Simulation summary

compound & space group & case & theory & remark & result \\
\hline
ordered Ga0.25Al0.75As0.25P0.5Sb0.25 & Cm, #8 & - & HSE06 hybrid DFT & - & formation energy from the elements -0.50 eV per atom \\
Ba2SiS4 & Ama2, #40 & - & DFT-LDA & - & electron effective mass m* 0.87 m_e \\
Bi2Sn2Te2S3 & Cm, #8 & - & AM05 & - & calculated Eg 0.20 eV \\
TiMoRu & P4/nmm & - & MS-B86bl & - & density of states within about 0.2 eV of the Fermi energy 0.707 states/eV per atom \\
A15 Cr3Ge & - & -3% (111) biaxial strain & CHGNet 0.3.0 (machine-learned potential) & - & lowest ω_opt(Γ) (< 0 if imaginary) 46.75 cm-1 \\
AlRbF4 & P4/mmm, #123 & - & DFT (PBEsol) & - & calculated minimum direct band gap 7.330 eV \\
β-Ti3Au & Pm-3n & - & r2SCAN meta-GGA & - & e-ph coupling constant 0.434; electronic mean free path ℓ at 300 K 3.381 nm \\
SnPd5Se2 & I4/mmm, #139 & +3% (001) biaxial strain & HSE06+D3(BJ) & doubtful & strain energy Es 12.18 meV atom⁻¹ \\